Calculated properties

According to HSE, NaLiSO4 [I-4] has a computed smallest valence-to-conduction band separation at the same k-point of 7.63 eV.